PtCrO2 [R-3m]
functional: r²SCAN+U
highest magnetic moment on any atom: 2.40 Bohr magnetons
magnetic polarization J: 0.00 T
magnitude of the spin polarisation of the Fermi-level density of states: 0.00 %
energy of the lowest non-ferromagnetic order relative to the ferromagnetic state: -27.5 meV per magnetic atom

Sc2HfNbSi2 [P-4m2, no. 115]
functional: r²SCAN
remark: the magnetic order is undecided
highest magnetic moment on any atom: 0.08 Bohr magnetons
magnetic polarization J: 0.03 T
magnitude of the spin polarisation of the Fermi-level density of states: 20 %
energy of the lowest non-ferromagnetic order relative to the ferromagnetic state: 1 meV per magnetic atom

GdIrO3 [P21/c, no. 14]
functional: r²SCAN
remark: the magnetic order is undecided
highest magnetic moment on any atom: 6.86 Bohr magnetons
magnetic polarization J: 0.00 T
magnitude of the spin polarisation of the Fermi-level density of states: 0.00 %
energy of the lowest non-ferromagnetic order relative to the ferromagnetic state: -24 meV per magnetic atom

ErFeZn2 [P1]
functional: r²SCAN
remark: 4f moments left out
highest magnetic moment on any atom: 2.87 Bohr magnetons
magnetic polarization J: 0.45 T
magnitude of the spin polarisation of the Fermi-level density of states: 19 %